DFT results

At the r²SCAN level, InAlP2 (P-4m2) with Si on 12.5% of the Al sites (1.4×10²¹ cm⁻³) (ordered alloy, periodic array of neutral dopants, at the undoped r2SCAN lattice, site symmetry -42m) (remark: not checked against measurements) shows a mean nearest-neighbor distance of Si of 2.306 Å, a displacement of Si from the lattice site of 0.00 Å and a mean nearest-neighbor distance of the replaced atom in the undoped host of 2.389 Å.